DFT results

| Formula | Space group | Case | Method | Remark | Result |
|---|---|---|---|---|---|
| ScHfGe$_{4}$ | Amm2 | - | DFT-HSE06 | - | electronic DOS in a window of about ±0.2 eV centered on the Fermi energy 0.243 states/eV per atom |
| PtPd$_{2}$Au (11$\bar{2}$0) | C2/m | film thickness 8.3 Å | MGGAC | - | electronic DOS in a window of about ±0.2 eV centered on the Fermi energy 1.346 states/eV per atom |
| Au2GaSn2 | Cmc21 | (010) surface, 19.4 Å film | DFT-r2SCAN | - | electronic DOS in a window of about ±0.2 eV centered on the Fermi energy 0.271 states/eV per atom |
| NiAgCu$_{4}$Al$_{2}$ (11$\bar{2}$0) | R3m | film thickness 6.2 Å | DFT-PBEsol | - | electronic DOS in a window of about ±0.2 eV centered on the Fermi energy 0.419 states/eV per atom |
| Ta$_{4}$CN$_{3}$ | P$\bar{6}$m2 | - | DFT-PBEsol | - | electronic DOS in a window of about ±0.2 eV centered on the Fermi energy 0.344 states/eV per atom; G$_{H}$ 234.4 GPa; Young's modulus (Voigt–Reuss–Hill average) 573.6 GPa; second-order elastic constant C$_{11}$ 640.0 GPa; second-order elastic constant C$_{12}$ 208.9 GPa; second-order elastic constant C$_{13}$ 143.3 GPa |
| Sc$_{2}$In$_{3}$ (100) | P4/m | film thickness 3.5 Å | DFT (LDA) | doubtful | electronic DOS in a window of about ±0.2 eV centered on the Fermi energy 1.143 states/eV per atom |
| ScHfAg (110) | Pnma | film thickness 8.5 Å | DFT-r2SCAN | - | electronic DOS in a window of about ±0.2 eV centered on the Fermi energy 0.861 states/eV per atom |
| BaAg5Zn2 | Immm | (010) surface, 7.6 Å film | DFT-r2SCAN | doubtful | electronic DOS in a window of about ±0.2 eV centered on the Fermi energy 0.487 states/eV per atom |
| Y$_{2}$SnN (10$\bar{1}$0) | P6$_{3}$/mmc | film thickness 15.1 Å | DFT-r2SCAN | - | electronic DOS in a window of about ±0.2 eV centered on the Fermi energy 0.441 states/eV per atom |
| ScV2B6 | P6/mmm | (10-10) surface, 4.5 Å film | r2SCAN+D3(BJ)-ATM | - | electronic DOS in a window of about ±0.2 eV centered on the Fermi energy 0.528 states/eV per atom |
| SrPdAs | P63/mmc | - | DFT-PBEsol | - | electronic DOS in a window of about ±0.2 eV centered on the Fermi energy 0.712 states/eV per atom |
| LaCuIn$_{2}$ | - | (001) slab, ~11 Å thick, indexed on the ordered crystal's axes | DFT (LDA) | - | electronic DOS in a window of about ±0.2 eV centered on the Fermi energy 0.694 states/eV per atom |